amorphous Si3N4 terminated with 4.3 F and 4.3 NH per nm², surface N atom (bonded to H and Si, and to O of the adsorbate; 0.1 Å below the adsorbate-free surface's top heavy atom) beside reacted O2 (split into O (on N) and O (on Si)), θ = 0.86 nm⁻²; r2SCAN+rVV10 (remark: one small patch, and a learned potential made the glass; the surface is metastable, as it has a lower form; other products may be lower); N-H bond distance: 1.02 Å; N-Si bond distance: 1.74 Å; substrate–adsorbate bond distance d(N–O): 1.33 Å
clean m-HfO2(001), N atom (bonded to H and 2 C, and to Hf of the surface) of intact adsorbed HNMe2, θ = 0.95 nm⁻²; r2SCAN+rVV10 (remark: the surface is metastable, as it has a lower form); N-H bond distance: 1.02 Å; minimum bond distance r_min(N–C): 1.47 Å; maximum bond distance r_max(N–C): 1.48 Å; nitrogen–hafnium bond distance to the surface: 2.33 Å; vertical position with respect to the top non-H surface atom prior to adsorption: 1.5 Å